Formula; System; Theory; Remark; Result
CH3C(CH)(CH3)NH2* on Ru(0001); -; rev-vdW-DF2; this method missed its lab check; E_f [CH4(g)/NH3(g)/H2(g) reference] 1.76 eV
Mo(acac)2 adsorbed on Mo(110); acac: acetylacetonate; RPBE//rev-vdW-DF2; the same calculation in rev-vdW-DF2 missed its lab check; formation energy taking Mo(s), CH4(g), H2O(g) and H2(g) as the reference states 11.01 eV